Calculated properties

Compound; Space group; Case; Theory; Remark; Result
ordered Al2Se0.5S1.5Te; Cm; -; MS0; -; volume 26.9 Å³/atom
K2NiF4-type Ca2SiO4; -; Bi-on-Ca substitution (Bi_Ca), 1 out of 18; TASK; -; "net spin moment of the cell 1 μB; largest spin moment on one atom 0.452 μB"
perovskite CaCrO3; -; (001)-oriented surface, film thickness 10.5 Å; DFT-HSE06; "not the ground state; doubtful: it includes the strain energy of another functional's geometry"; surface energy 1.09 J/m2
CdHg2S3; C2; Zn substituting for Hg, 1 in 8; rVV10; -; substitution energy -0.82 eV
CoPdGe4; R-3m; Ir substituting for Co, 1 in 4; r2SCAN+rVV10; -; density of states within about 0.4 eV of the Fermi level 0.326 states/eV per atom
AuAg; P-3m1; (10-10)-oriented surface, film thickness 9.9 Å; DFT-r2SCAN; -; computed band gap 0.00 eV
ScNbB3; Cmcm; neutral B self-interstitial (B_i), 50-atom supercell; DFT-PBEsol; -; density of states within about 0.4 eV of the Fermi level 0.281 states/eV per atom
Al6P3AsSb2; P3m1; -; PBE0; -; "computed widest gap near the Fermi level 1.544 eV; computed gap between filled and empty levels 1.544 eV"
cristobalite-type PNO; I2_12_12_1; neutral O self-interstitial (O_i), 48-atom simulation cell, with respect to the elemental phases; DFT-HSE06; -; formation energy 1.48 eV
BaPd2Al9; P6/mmm; neutral Pd-site vacancy (V_Pd), 24-atom supercell; DFT-PBEsol; -; density of states within about 0.4 eV of the Fermi level 0.344 states/eV per atom
Mg3Cd4Se2Te5; P1; Hg-on-Cd substitution (Hg_Cd) (site 1 of 4), 1 out of 8; DFT-r2SCAN; -; substitution energy 0.79 eV
Hf2Zr2TaS10; P-3m1; neutral O in an interstitial position (O_i), 45-atom supercell; DFT (LDA); -; density of states within about 0.4 eV of the Fermi level 0.199 states/eV per atom
Ti2NbSi2; P4/mbm; -; DFT-PBEsol; -; density of states within about 0.4 eV of the Fermi level 0.503 states/eV per atom
Cu2P; -; (111) film, about 12 Å thick; DFT-PBEsol; -; work function 4.76 eV
Ba2CuGe2O7; P-42_1m; (100)-oriented surface, film thickness 12.7 Å; DFT-PBEsol; doubtful: two programs disagree under PBEsol; net magnetic moment 0.08 μB/atom
Al2B4SbPAs4; Cm; -; DFT (LDA); -; computed band gap 0.00 eV